First-principles data

- B2AsSb (P3m1), -2.4% biaxial (0001) strain at constant perpendicular cell length: PW91 (remark: without LO-TO splitting) top optical phonon 669 cm-1
- CrCdSe2 (R3m), uniaxially strained by +1% along [11-20]: SevenNet-0 (machine-learned potential) energy relative to the unstrained cell 0.180 meV/atom, uniaxial stress, positive in tension 0.205 GPa